Computed values

r2SCAN run on CaLaPd6B (331) surface [F-43m, #216] finished: surface energy = 1.37 J/m²
PBEsol run on Pd2HfGa (20-21) surface [P6_3/mmc, #194] finished: surface energy = 1.94 J/m²
r2SCAN run on GeSi (11-23) surface [R-3m, #166] finished: surface energy = 1.40 J/m²
r2SCAN run on half-Heusler LiInSn (110) surface finished: surface energy = 0.55 J/m²
r2SCAN run on LuInZr2N2 (10-10) surface [P6_3/mmc, #194] finished: surface energy = 1.46 J/m²
r2SCAN run on MgPd2Al (110) surface [Fm-3m, #225] finished: surface energy = 1.28 J/m²
r2SCAN run on BaGeAs2 (102) surface [I-42d, #122] finished: surface energy = 0.54 J/m²
r2SCAN+rVV10 run on Li2ZnSe2 (101) surface [P4_2/nmc, #137] finished: surface energy = 0.42 J/m²